Calculated properties

HSE06 ΔSCF on r2SCAN+rVV10 geometries gives an F atom (in F4Mo; bonded to Mo, and to Hf of the surface) of reacted MoF6 (split into F4Mo (on Hf and O) and 2 × F (on Hf)) on bare monoclinic HfO2(001) (coverage 0.95 per nm²) (remark: its lab check passed, but had no case like this; the surface is metastable, as it has a lower form; other products may be lower) a F 1s BE (vs. E_vac of the adsorbate-free surface, one-point calibration to experiment) of 691.42 eV.